gas-phase dissociative electron attachment e⁻ + MoCl3(NCMe)2 → MoCl3(NCMe)⁻ (rearranged) + MeCN, NCMe: acetonitrile by r2SCAN-D4//ωB97X-D3(BJ) (remark: not checked against measurements) -> thermochemical threshold at 0 K -1.47 eV
gas-phase dissociative electron attachment e⁻ + YEt2(OH) → YEt2 + OH⁻ by B2GP-PLYP-D3(BJ)//ωB97X-D3(BJ) (remark: not checked against measurements) -> thermochemical threshold at 0 K 3.83 eV
gas-phase dissociative electron attachment e⁻ + Sc(SMe)3 → Sc(SMe)2⁻ (rearranged) + SMe by B2GP-PLYP-D3(BJ)//ωB97X-D3(BJ) (remark: not checked against measurements) -> thermochemical threshold at 0 K 3.05 eV
gas-phase dissociative ionization e⁻ + V(NtBu)F3 → VF3 + NtBu⁺ (rearranged) + 2 e⁻ by B2GP-PLYP-D3(BJ)//ωB97X-D3(BJ) (remark: not checked against measurements; the double hybrid and the other functionals disagree) -> thermochemical threshold at 0 K 10.74 eV
the gas-phase ion-pair formation e⁻ + MnCp(CO)2(PH3) → MnCp(CO)2⁻ + PH3⁺ + e⁻ by ωB97M-V//ωB97X-D3(BJ) (remark: not checked against measurements; the double hybrid and the other functionals disagree) -> thermochemical threshold at 0 K 10.00 eV
gas-phase dissociative electron attachment e⁻ + Ti(NHtBu)(OMe)3 → Ti(NHtBu)(OMe)2 + OCH3⁻ by PBE0-D3(BJ)//ωB97X-D3(BJ) (remark: not checked against measurements) -> thermochemical threshold at 0 K 2.53 eV
gas-phase ion-pair formation e⁻ + GaF3(SMe2) → GaF2(SMe2)⁺ + F⁻ + e⁻ by CCSD(T)//ωB97X-D3(BJ) (remark: not checked against measurements) -> thermochemical threshold at 0 K 9.13 eV
gas-phase dissociative ionization e⁻ + ScEt2(OH) → ScEt2⁺ (rearranged) + OH + 2 e⁻ by B2GP-PLYP-D3(BJ)//ωB97X-D3(BJ) (remark: not checked against measurements) -> thermochemical threshold at 0 K 11.01 eV
gas-phase dissociative ionization e⁻ + SbCl3(OMe2) → SbCl2(OMe2) + Cl⁺ + 2 e⁻ by PBE0-D3(BJ)//ωB97X-D3(BJ) (remark: not checked against measurements) -> thermochemical threshold at 0 K 16.38 eV
gas-phase ion-pair formation e⁻ + Co(acac)(C2H4) → Co(C2H4)⁺ + acac⁻ + e⁻, acac: acetylacetonato by B2GP-PLYP-D3(BJ)//ωB97X-D3(BJ) (remark: not checked against measurements; spin-contaminated) -> thermochemical threshold at 0 K 7.51 eV
Pt(CO)3⁻ + NH3⁺ ion-pair channel of gas-phase Pt(CO)3(NH3) under electron impact by CCSD(T)//ωB97X-D3(BJ) (remark: not checked against measurements) -> thermochemical threshold at 0 K 9.10 eV
gas-phase ion-pair formation e⁻ + LaCp2H → LaCpH⁺ + Cp⁻ + e⁻ by ωB97M-V//ωB97X-D3(BJ) (remark: not checked against measurements) -> thermochemical threshold at 0 K 7.57 eV
the gas-phase ion-pair formation e⁻ + TiCl4(py) → TiCl3(py)⁺ + Cl⁻ + e⁻, py: pyridine by ωB97M-V//ωB97X-D3(BJ) (remark: not checked against measurements) -> thermochemical threshold at 0 K 6.36 eV
gas-phase dissociative ionization e⁻ + GeF(hmds) → Ge(hmds) + F⁺ + 2 e⁻, hmds: bis(trimethylsilyl)amido by B2GP-PLYP-D3(BJ)//ωB97X-D3(BJ) (remark: not checked against measurements) -> thermochemical threshold at 0 K 22.90 eV
gas-phase ion-pair formation e⁻ + SiCl3(iPr-amd) → SiCl2(iPr-amd)⁺ + Cl⁻ + e⁻, iPr-amd: N,N'-diisopropylacetamidinato by B2GP-PLYP-D3(BJ)//ωB97X-D3(BJ) (remark: not checked against measurements) -> thermochemical threshold at 0 K 5.49 eV
gas-phase ion-pair formation e⁻ + Hf(allyl)(NMe2)3 → Hf(allyl)(NMe2)2⁺ + NMe2⁻ + e⁻ by PBE0-D3(BJ)//ωB97X-D3(BJ) (remark: not checked against measurements) -> thermochemical threshold at 0 K 8.36 eV
gas-phase dissociative ionization e⁻ + PMe2(NEtMe) → PMe2⁺ + NEtMe + 2 e⁻ by PBE0-D3(BJ)//ωB97X-D3(BJ) (remark: not checked against measurements) -> thermochemical threshold at 0 K 10.75 eV
gas-phase dissociative ionization e⁻ + Si(SiMe3)Cl3 → SiCl3 + SiMe3⁺ + 2 e⁻ by CCSD(T)//ωB97X-D3(BJ) (remark: not checked against measurements) -> thermochemical threshold at 0 K 9.87 eV
gas-phase ion-pair formation e⁻ + MnCp(CO)(N2) → MnCp(CO)⁻ + N2⁺ + e⁻ by r2SCAN-D4//ωB97X-D3(BJ) (remark: not checked against measurements; a ground state's spin is unsure) -> thermochemical threshold at 0 K 15.48 eV
gas-phase dissociative ionization e⁻ + InCl2(hfac) → InCl(hfac) + Cl⁺ + 2 e⁻, hfac: hexafluoroacetylacetonato by B2GP-PLYP-D3(BJ)//ωB97X-D3(BJ) (remark: not checked against measurements) -> thermochemical threshold at 0 K 16.70 eV
gas-phase dissociative ionization e⁻ + Ti(tBu)(OMe)3 → Ti(tBu)(OMe)2 + OCH3⁺ (rearranged) + 2 e⁻ by B2GP-PLYP-D3(BJ)//ωB97X-D3(BJ) (remark: not checked against measurements) -> thermochemical threshold at 0 K 11.87 eV
gas-phase dissociative electron attachment e⁻ + InCp3 → InCp2⁻ + Cp by PBE0-D3(BJ)//ωB97X-D3(BJ) (remark: not checked against measurements) -> thermochemical threshold at 0 K -0.82 eV
gas-phase dissociative electron attachment e⁻ + GaMe3(NCMe) → GaMe3⁻ + MeCN, NCMe: acetonitrile by CCSD(T)//ωB97X-D3(BJ) (remark: not checked against measurements) -> thermochemical threshold at 0 K 0.58 eV
gas-phase dissociative electron attachment e⁻ + In(OH)(Me-amd)2 → In(OH)(Me-amd) + Me-amd⁻, Me-amd: N,N'-dimethylacetamidinato by ωB97M-V//ωB97X-D3(BJ) (remark: not checked against measurements) -> thermochemical threshold at 0 K 1.62 eV
gas-phase dissociative electron attachment e⁻ + SeCl(NEt2) → Se(NEt2) + Cl⁻ by B2GP-PLYP-D3(BJ)//ωB97X-D3(BJ) (remark: not checked against measurements) -> thermochemical threshold at 0 K -1.05 eV
gas-phase ion-pair formation e⁻ + Ti(CH2Ph)Cl3 → TiCl3⁻ + CH2Ph⁺ + e⁻ by PBE0-D3(BJ)//ωB97X-D3(BJ) (remark: not checked against measurements) -> thermochemical threshold at 0 K 7.02 eV
gas-phase dissociative ionization e⁻ + InCp3 → InCp2⁺ (rearranged) + Cp + 2 e⁻ by PBE0-D3(BJ)//ωB97X-D3(BJ) (remark: not checked against measurements) -> thermochemical threshold at 0 K 8.24 eV
electron-impact appearance of Co(CO)2(NO)⁺ from gaseous Co(CO)2(NO)(py), with neutral py and 2 e⁻ as co-products, py: pyridine by PBE0-D3(BJ)//ωB97X-D3(BJ) (remark: not checked against measurements) -> thermochemical threshold at 0 K 8.69 eV
gas-phase dissociative ionization e⁻ + SnCl2(NMe2)2 → SnCl2(NMe2) + NMe2⁺ (rearranged) + 2 e⁻ by r2SCAN-D4//ωB97X-D3(BJ) (remark: not checked against measurements) -> thermochemical threshold at 0 K 7.71 eV
gas-phase dissociative ionization e⁻ + Mn(MeCp)(CO) → Mn(CO)⁺ + MeCp + 2 e⁻ by CCSD(T)//ωB97X-D3(BJ) (remark: not checked against measurements; a large triples correction; spin-contaminated) -> thermochemical threshold at 0 K 9.86 eV
gas-phase dissociative ionization e⁻ + CoCp(CO)(OH2) → Co(CO)(OH2)⁺ + Cp + 2 e⁻ by r2SCAN-D4//ωB97X-D3(BJ) (remark: not checked against measurements; a ground state's spin is unsure) -> thermochemical threshold at 0 K 9.37 eV
dissociative ionization of gas-phase ZrF4(C2H4) by electron impact to give ZrF3(C2H4)⁺ + F + 2e⁻ by CCSD(T)//ωB97X-D3(BJ) (remark: not checked against measurements) -> thermochemical threshold at 0 K 13.16 eV